Calculated properties

1. α-cristobalite SiO2(101) slab with 4.9 single Si–OH groups per square nanometer of surface, reaction Sn-O-H* + Zr(NMe2)4 → Sn-O-Zr(NMe2)3* + HNMe2 (next cycle's ligand exchange; following O-H* + SnCl4 → O-SnCl3* + HCl and then O-SnCl3* + H2O → O-SnCl2(OH)* + HCl and then O-SnCl2(OH)* + H2O → O-SnCl(OH)2* + HCl and then O-SnCl(OH)2* + H2O → O-Sn(OH)3* + HCl; the grafted Sn is bonded to one O and one OH of the surface), 1.63 nm² cell: r2SCAN+rVV10 (remark: the starting surface has a lower form) zero-point vibrational energy (ZPVE) correction to the adsorption energy prior to reaction 0.01 eV, change in zero-point energy from isolated reactants to isolated products 0.03 eV
2. Ge(100)-(2×1), with one Cl on each dimer atom, etch step (*Ge)GeCl3 + HF(g) → *GeH + GeCl3F(g) (HF breaking the last Ge-Ge back bond; once the site has reacted with 2 Cl2), 1.28 nm² cell: r2SCAN+rVV10 (remark: includes the strain of a crowded layer) zero-point contribution to the adsorption energy of the reactant 0.05 eV